Computed values

We ran r2SCAN on Ti3GaC [#63] and found that its N(E) within ~0.4 eV of EF is 0.614 states/eV per atom.

We ran LDA on Nb3Mo2Co [#123] and found that its N(E) within ~0.4 eV of EF is 0.939 states/eV per atom.

We ran r2SCAN on HfTa5Sn2 [#115] and found that its N(E) within ~0.4 eV of EF is 1.034 states/eV per atom, its ω_max(Γ) of the simulation cell is 213.4 cm^-1 and its enthalpy of mixing ΔH_mix from the Pm-3n end members Hf3Sn and Ta3Sn is 34.25 meV/atom.

When Nb3C2 [#127] is calculated with HSE06, the N(E) within ~0.4 eV of EF is 0.343 states/eV per atom.

We ran AM05 on Ga3N2As [P3m1] and found that its N(E) within ~0.4 eV of EF is 0.093 states/eV per atom.

When MgSn2BiAs [Cmc21] is calculated with TASK, the N(E) within ~0.4 eV of EF is 0.268 states/eV per atom.

When Ti6AgIn [Pm-3] is calculated with PBEsol, the N(E) within ~0.4 eV of EF is 1.186 states/eV per atom, the Hill shear modulus is 63.48 GPa, the aggregate Young's modulus Y (VRH) is 162.6 GPa, the elastic constant C11 is 231.3 GPa, the elastic constant C12 is 69.87 GPa and the elastic constant C44 is 54.04 GPa.

We ran r2SCAN on TiMo2GaC2 [P63/mmc] (on the lattice of TiMo2AlC2) and found that its N(E) within ~0.4 eV of EF is 0.418 states/eV per atom.

We ran r2SCAN on Mo3WIr2Ni2 [Fmm2] and found that its N(E) within ~0.4 eV of EF is 0.703 states/eV per atom, its ω_max(Γ) of the simulation cell is 250.4 cm^-1 and its enthalpy of mixing ΔH_mix from the Pmmm end members Mo2IrNi and W2IrNi is -1.747 meV/atom.

When WNiPt3 [#8] is calculated with r2SCAN, the N(E) within ~0.4 eV of EF is 0.873 states/eV per atom, the ω_max(Γ) of the simulation cell is 205.7 cm^-1 and the enthalpy of mixing ΔH_mix from the I4/m end members WNi4 and WPt4 is -30.19 meV/atom.

When ordered Sn0.1Ge0.9 [#44] is calculated with GFN1-xTB (tight binding), the N(E) within ~0.4 eV of EF is 0.072 states/eV per atom.

We ran AM05 on HfFe5S6 [#162] (remark: not the ground state) and found that its N(E) within ~0.4 eV of EF is 1.003 states/eV per atom, its spin polarization near the Fermi level is -29.62 % and its largest on-site spin moment is 2.757 μ_B.